γ-Ca2GeO4; r2SCAN; ρ: 3.56 g/cm^3; decomposition energy (negative if stable): -34 meV/atom; cohesive energy E_c: 5.58 eV per atom; vs experiment: density 3.53 g/cm³ (γ, olivine type)
Ag4Au4In (C2/m); r2SCAN; ρ: 13.82 g/cm^3; decomposition energy (negative if stable): 35 meV/atom; cohesive energy E_c: 3.15 eV per atom; N(E_F): 0.27 per eV per atom
triclinic Mg5 Nb4 O15 (P1, triclinic); r2SCAN; ρ: 4.61 g/cm^3
MnFe5Si4 (R-3m); r2SCAN; ρ: 7.13 g/cm^3; decomposition energy (negative if stable): 38 meV/atom; cohesive energy E_c: 4.77 eV per atom; N(E_F): 0.27 per eV per atom
orthorhombic Al6 As7 In1 Te2 Zn2 (Cmc21, orthorhombic); r2SCAN; ρ: 4.45 g/cm^3; cohesive energy E_c: 3.42 eV per atom
hexagonal As1 B1 O3 Sr3 (P63/mmc, hexagonal); r2SCAN; ρ: 4.20 g/cm^3; decomposition energy (negative if stable): -52 meV/atom; cohesive energy E_c: 5.46 eV per atom
hexagonal Al1 Ni1 Pt1 (P-62m, hexagonal); r2SCAN; ρ: 11.97 g/cm^3; decomposition energy (negative if stable): 82 meV/atom; cohesive energy E_c: 5.32 eV per atom; N(E_F): 0.53 per eV per atom
orthorhombic Ge5 N2 Sr6 (Pmmn, orthorhombic); r2SCAN; ρ: 4.62 g/cm^3; decomposition energy (negative if stable): -8 meV/atom; cohesive energy E_c: 3.83 eV per atom; N(E_F): 0.11 per eV per atom